Calculated properties

[HSE06] c-Si, Bi_Si-Nᵢ complex, lowest formation energy configuration for each q: (+2/+1) charge transition level above the VBM at -1.5% hydrostatic volume change = 0.164 eV, (+2/+1) charge transition level above the VBM at +1.5% hydrostatic volume change = 0.171 eV, defect level (+2/+1) above Ev with -2% biaxial strain in the (001) plane, in the energetically preferred orientation = 0.079 eV, defect level (+2/+1) above Ev with +2% biaxial strain in the (001) plane, in the energetically preferred orientation = 0.033 eV, ε(+2/+1) − E_VBM for the lowest-energy orientation under [110] uniaxial stress at -1% strain = 0.124 eV, ε(+2/+1) − E_VBM for the lowest-energy orientation under [110] uniaxial stress at +1% strain = 0.138 eV
[HSE06] beta-Ga₂O₃, Ca_Ga-V_O complex, lowest formation energy configuration for each q (remark: the supercell may bias an open shell's anisotropy; its two charges lie on unlike sites or axes; not checked against measurements): (+2/+1) charge transition level above the VBM at -1.5% hydrostatic volume change = 0.423 eV, (+2/+1) charge transition level above the VBM at +1.5% hydrostatic volume change = 0.282 eV, CTL (+2/+1) referenced to the valence band edge, -2% in-plane biaxial strain on (001) = 0.414 eV, CTL (+2/+1) referenced to the valence band edge, +2% in-plane biaxial strain on (001) = 0.193 eV, (+2/+1) charge transition level above the VBM at -1% strain under uniaxial stress along [100] = 0.418 eV, (+2/+1) charge transition level above the VBM at +1% strain under uniaxial stress along [100] = 0.283 eV
[HSE06] sphalerite (ZnS), Ti_Zn, lowest formation energy configuration for each q (remark: not checked against measurements): (+2/+1) charge transition level above the VBM at -1.5% hydrostatic volume change = 0.624 eV, (+2/+1) charge transition level above the VBM at +1.5% hydrostatic volume change = 0.696 eV, defect level (+2/+1) above Ev with -2% biaxial strain in the (001) plane, in the energetically preferred orientation = 0.542 eV, defect level (+2/+1) above Ev with +2% biaxial strain in the (001) plane, in the energetically preferred orientation = 0.593 eV, ε(+2/+1) − E_VBM for the lowest-energy orientation under [110] uniaxial stress at -1% strain = 0.602 eV, ε(+2/+1) − E_VBM for the lowest-energy orientation under [110] uniaxial stress at +1% strain = 0.642 eV
[HSE06] c-BAs, As_B-As_B complex, lowest formation energy configuration for each q (remark: the spin is unsure; the pair may not be bound; not checked against measurements): (+2/+1) charge transition level above the VBM at -1.5% hydrostatic volume change = 0.740 eV, (+2/+1) charge transition level above the VBM at +1.5% hydrostatic volume change = 0.775 eV, defect level (+2/+1) above Ev with -2% biaxial strain in the (001) plane, in the energetically preferred orientation = 0.507 eV, defect level (+2/+1) above Ev with +2% biaxial strain in the (001) plane, in the energetically preferred orientation = 0.531 eV, ε(+2/+1) − E_VBM for the lowest-energy orientation under [110] uniaxial stress at -1% strain = 0.609 eV, ε(+2/+1) − E_VBM for the lowest-energy orientation under [110] uniaxial stress at +1% strain = 0.713 eV
[HSE06] zinc-blende ZnTe, V_Te, lowest formation energy configuration for each q (remark: not checked against measurements): (+2/0) charge transition level above the VBM at -1.5% hydrostatic volume change = 1.067 eV, (+2/0) charge transition level above the VBM at +1.5% hydrostatic volume change = 1.265 eV, defect level (+2/0) above Ev with -2% biaxial strain in the (001) plane, in the energetically preferred orientation = 0.942 eV, defect level (+2/0) above Ev with +2% biaxial strain in the (001) plane, in the energetically preferred orientation = 1.173 eV, ε(+2/0) − E_VBM for the lowest-energy orientation under [110] uniaxial stress at -1% strain = 1.063 eV, ε(+2/0) − E_VBM for the lowest-energy orientation under [110] uniaxial stress at +1% strain = 1.166 eV
[HSE06] monoclinic HfO₂ (space group P2₁/c, #14), Nb_Hf-Hᵢ complex, lowest formation energy configuration for each q (remark: the supercell may bias an open shell's anisotropy; not checked against measurements): (+1/0) charge transition level above the VBM at -1.5% hydrostatic volume change = 3.568 eV, (+1/0) charge transition level above the VBM at +1.5% hydrostatic volume change = 3.607 eV, CTL (+1/0) referenced to the valence band edge, -2% in-plane biaxial strain on (001) = 3.670 eV, CTL (+1/0) referenced to the valence band edge, +2% in-plane biaxial strain on (001) = 3.551 eV, (+1/0) charge transition level above the VBM at -1% strain under uniaxial stress along [100] = 3.588 eV, (+1/0) charge transition level above the VBM at +1% strain under uniaxial stress along [100] = 3.562 eV
[HSE06] wurtzite GaN (space group P63mc), Zn on Ga's site next to Zn on Ga's site, in its lowest form at each charge (remark: not checked against measurements): (0/-1) charge transition level above the VBM at -1.5% hydrostatic volume change = 0.335 eV, (0/-1) charge transition level above the VBM at +1.5% hydrostatic volume change = 0.315 eV, CTL (0/-1) referenced to the valence band edge, -2% in-plane biaxial strain on (001) = 0.356 eV, ε(0/-1) − E_VBM for the lowest-energy orientation under [100] uniaxial stress at -1% strain = 0.256 eV, ε(0/-1) − E_VBM for the lowest-energy orientation under [100] uniaxial stress at +1% strain = 0.269 eV
[HSE06] 4H-SiC, Ga_Si-Oᵢ complex, lowest formation energy configuration for each q (remark: not checked against measurements): (+1/0) charge transition level above the VBM at -1.5% hydrostatic volume change = 0.522 eV, (+1/0) charge transition level above the VBM at +1.5% hydrostatic volume change = 0.507 eV, CTL (+1/0) referenced to the valence band edge, -2% in-plane biaxial strain on (001) = 0.426 eV, CTL (+1/0) referenced to the valence band edge, +2% in-plane biaxial strain on (001) = 0.356 eV, ε(+1/0) − E_VBM for the lowest-energy orientation under [100] uniaxial stress at -1% strain = 0.435 eV, ε(+1/0) − E_VBM for the lowest-energy orientation under [100] uniaxial stress at +1% strain = 0.459 eV